Simulation summary

LDA run on Ge3N4 [P31c], Rh substituting for Ge (site 2 of 2), 1 in 12 finished: net spin moment of the cell = 1 μB, largest spin moment on one atom = 0.493 μB
LDA run on thortveitite (Sc2Si2O7) [C2/m], Ge substituting for Sc, 1 in 6 finished: net spin moment of the cell = 1 μB, largest spin moment on one atom = 0.249 μB
vdW-DF-C09 run on β-TaNO, substitutional lutetium on the tantalum site (LuTa), 25% Lu-doped (remark: doubtful) finished: net spin moment of the cell = 0.383 μB, largest spin moment on one atom = 0.146 μB
MS0 run on Cs₂Li₂TiO₄ [P-1], substitutional nitrogen on the oxygen site (NO) (site 2 of 4), 1 out of 16 finished: net spin moment of the cell = 1.001 μB, largest spin moment on one atom = 0.548 μB
HLE17 run on ZnAl₂GeN₄ [I-42m], substitutional bismuth on the germanium site (BiGe), 1 out of 5 finished: net spin moment of the cell = 0.995 μB, largest spin moment on one atom = 0.188 μB
WC run on ordered Zn₀.₅Cd₀.₅Te [P3m1], substitutional indium on the cadmium site (InCd) (site 2 of 3), 16.7% In-doped (remark: doubtful) finished: net spin moment of the cell = 0.119 μB, largest spin moment on one atom = 0.017 μB
PBEsol run on ilmenite-type calcium metastannate, substitutional gold on the tin site (AuSn), 25% Au-doped finished: net spin moment of the cell = 1 μB, largest spin moment on one atom = 0.329 μB
r²SCAN+rVV10 run on CdRhF6 [R-3], neutral Cd vacancy, 32-atom cell finished: net spin moment of the cell = 6 μB, largest spin moment on one atom = 0.911 μB
rVV10 run on RuPb₃O₆ [Cmc2₁], neutral hydrogen interstitial defect (Hᵢ), simulation box of 40 atoms finished: net spin moment of the cell = 7 μB, largest spin moment on one atom = 0.825 μB
PBEsol run on NaHClBr [Cm], S substituting for Br, 1 in 9 finished: net spin moment of the cell = 1.002 μB, largest spin moment on one atom = 0.438 μB
r2SCAN run on MgCrFe₂B₄ [Pmmm] finished: net spin moment of the cell = 11.48 μB, largest spin moment on one atom = 1.631 μB
PBEsol run on TaMoReSe₆, substitutional bromine on the selenium site (BrSe) (next to 1 Mo and 2 Re) in a sheet, 1 out of 18 finished: net spin moment of the cell = 1 μB, largest spin moment on one atom = 0.309 μB
r2SCAN run on alpha-copper(II) orthovanadate [P-1], substitutional tantalum on the vanadium site (Ta_{V}), 1 out of 4 finished: net spin moment of the cell = 6 μB, largest spin moment on one atom = 0.699 μB
r2SCAN run on ferroelectric lithium metaniobate, substitutional chromium on the niobium site (CrNb), 1 out of 8 finished: net spin moment of the cell = 1 μB, largest spin moment on one atom = 1.018 μB
GAM run on sodium hexafluorozirconate(IV) [P-31m], neutral missing sodium atom (VNa), simulation box of 27 atoms finished: net spin moment of the cell = 1 μB, largest spin moment on one atom = 0.157 μB
r²SCAN+rVV10 run on YPS [P2₁/m], substitutional gallium on the silicon site (GaSi) (site 1 of 2), 1 out of 8 finished: net spin moment of the cell = 1 μB, largest spin moment on one atom = 0.144 μB
LDA run on Zr₂TiS₆ [P-3m1], substitutional nitrogen on the sulfur site (NS) (site 2 of 3), 1 out of 24 (remark: doubtful) finished: net spin moment of the cell = 0.000 μB, largest spin moment on one atom = 0.000 μB
SCAN run on Ga3AlP2As2 [Fmm2], neutral As vacancy, 32-atom cell finished: net spin moment of the cell = 0.929 μB, largest spin moment on one atom = 0.093 μB
r2SCAN run on SrAuAs [P6₃/mmc], neutral missing arsenic atom (VAs), simulation box of 24 atoms (remark: doubtful) finished: net spin moment of the cell = 0.334 μB, largest spin moment on one atom = 0.016 μB
PBEsol run on LN-type zinc tin trioxide, substitutional copper on the tin site (CuSn), 1 out of 8 finished: net spin moment of the cell = 1 μB, largest spin moment on one atom = 0.514 μB
vdW-DF2 run on CdHgC4N4S4 [I-4], P substituting for S, 8.33% P finished: net spin moment of the cell = 1 μB, largest spin moment on one atom = 0.348 μB
r2SCAN run on Ba₂MnS₃ [Pnma], neutral hydrogen interstitial defect (Hᵢ), simulation box of 48 atoms (remark: not the ground state) finished: net spin moment of the cell = 39 μB, largest spin moment on one atom = 4.278 μB
r²SCAN+rVV10 run on AsS₂ [P2₁], substitutional gallium on the sulfur site (GaS) (site 3 of 8), 1 out of 16 finished: net spin moment of the cell = 1 μB, largest spin moment on one atom = 0.095 μB
LDA run on ilmenite cadmium metastannate, substitutional silver on the tin site (AgSn), 12.5% Ag-doped finished: net spin moment of the cell = 1 μB, largest spin moment on one atom = 0.276 μB